{"formula": "In2Al4P3Sb3", "sg": "No. 156", "xc": "PBEsol", "elastic constant C13 [GPa]": 33.63, "elastic constant C33 [GPa]": 119.5, "elastic constant C44 [GPa]": 26.85, "Poisson's ratio (Voigt–Reuss–Hill average)": 0.281, "theoretical Vickers hardness (Hv, empirical model) [GPa]": 4.740, "longitudinal acoustic velocity (polycrystalline average) [km s⁻¹]": 4.960}
{"formula": "CaMnSi2O6", "sg": "No. 148", "xc": "SevenNet-l3i5 (machine-learned potential)", "frequency of the lowest Γ-point optical mode (negative values denote imaginary frequencies) [cm⁻¹]": 125.4}